First-principles data

With rev-vdW-DF2 on r²SCAN+rVV10 geometries, we obtain for one NH3 molecule on free-standing monolayer h-BN with a triangular nine-atom hole (six B and three N) whose 9 rim atoms each carry one H (remark: r2SCAN+rVV10 missed its lab check on the few such cases measured) a physisorption binding energy Eb (negative for a bound state) of -0.410 eV.
With DFT (PBEsol), we obtain for polar orthorhombic (Pca21) Hf0.5Zr0.5O2 with Gd on 12.5% of the cation sites and Ta on 12.5% of the cation sites (stress-free, one quasi-random Hf12Zr12Gd4Ta4O64 cell, uniform polarization reversal through the tetragonal structure) (remark: the same calculation in r2SCAN+rVV10 missed its lab check; real films switch at far lower fields) an intrinsic coercive field from max. dE/dP along the path, forward switching of 9.4 MV/cm and a homogeneous-switching coercive field from the path's steepest slope, backward of 10.6 MV/cm.
With r²SCAN+rVV10, we obtain for an adatom of Au on free-standing monolayer GeS (puckered) a lowest-energy charge state for a mid-gap Fermi level of 0.00 e.
Calculations on the gas-phase dissociative ionization e⁻ + HfCp2 → HfCp⁺ + Cp + 2 e⁻ with ωB97M-V//ωB97X-D3(BJ) (remark: not checked against measurements; a ground state's spin is unsure; spin-contaminated) yield a 0 K thermochemical threshold energy of 10.48 eV.
Calculations on BF3 adsorbate on Si(110) with a complete Si–H termination layer (coverage 0.80 per nm², intact) with r²SCAN+rVV10 yield a Bader net charge on the adsorbed molecule or its fragments of -0.04 e and an adsorption-induced change in vacuum level, ΔE_vac of 0.06 eV.
Calculations on Ta(HN(CH3)2)(N(CH3)2)(NH) adsorbed on N-terminated ε-TaN(10-11) with rev-vdW-DF2 (remark: this method missed its lab check) yield an E_f (vs. Ta(s), CH4(g), NH3(g), H2(g)) of -0.44 eV.
With r2SCAN meta-GGA, we obtain for magnesium-doped wurtzite ZnO (50% of cation sites) ((0001) film at -2% biaxial strain, one quasi-random Zn24Mg24O48 cell, single domain) (remark: not checked against measurements) a 33 component of the piezoelectric stress tensor e of 1.16 C m⁻², a 31 component of the piezoelectric stress tensor e of -0.71 C m⁻², a 15 component of the piezoelectric stress tensor e of -0.55 C m⁻² and a piezoelectric stress constant e31,f of a clamped thin film of -1.25 C m⁻².
Calculations on an ordered monolayer of the alcohol C8H18O (R-OH → RO* + H*, R = octyl, H* on a surface anion) on clean α-Al2O3(0001) surface (2.56 molecules per nm², 1 per cell) with rev-vdW-DF2 (remark: this kind of calculation missed its lab check) yield a monolayer thickness (top atom of the uncoated surface to top atom of the molecules, excluding H) of 6.8 Å.
Calculations on a Ti interstitial (Ti_{i}) in rhombohedral Sb2Te3 (R-3m, rhombohedral) with r²SCAN+rVV10 yield a nearest-neighbour Ti–Te distance, charge state +3 of 2.67 Å.
With r²SCAN+rVV10, we obtain for the reaction NH3(g) → NH2* + H* (dissociative adsorption; NH2 goes to the Ga atom and H to the N atom) at two bonded surface atoms (bare Ga and bare N) on clean GaN(10-10), with one Al atom in the nearest like top site that isn't bonded to the site (1.32 nm² cell) a N-Ga internuclear distance across the new bond in the optimized product structure of 1.86 Å and a H-N internuclear distance across the new bond in the optimized product structure of 1.02 Å.
With rev-vdW-DF2, we obtain for Sb in place of one Mo atom 1.5 Å below the Si-terminated Mo3Si(110) surface (Sb relaxes off the site) a Sb height above the topmost atoms of the clean surface of 0.62 Å, an off-site relaxation distance of antimony of 2.15 Å, a distance between Sb and the closest Si atom of 2.55 Å, a distance between Sb and the closest Mo atom of 3.04 Å, a q_Bader(Sb) of -0.25 e and a maximum host-atom displacement of 0.29 Å.
With HSE06 ΔSCF on r²SCAN geometries, we obtain for a Ga atom (neighbours O at 1.81, 1.89, 2.01 and 2.15 Å; H at 1.67 Å; nearest metal Zn at 3.11 Å; 1.67 Å from the defect) at an O vacancy holding one H (charge -1; as H on metal; the missing O was bonded to 1 In and 2 Ga; nearest metals Ga at 1.7 Å, Ga at 1.8 Å, In at 2.5 Å, Ga at 3.4 Å and Zn at 3.4 Å) in melt-quenched amorphous InGaZnO4 (quench rate 270 K/ps) (remark: not checked against measurements; a learned potential made the glass; metals trap two of the electrons, and in HSE06 such forms are almost never as stable as charge +1; includes a lasting rearrangement of the glass; without the cell's charged background, about 0.2 eV higher per unit of positive charge) a Ga 2p XPS binding energy shift vs. the mean over Ga atoms in the defect-free film of 0.12 eV.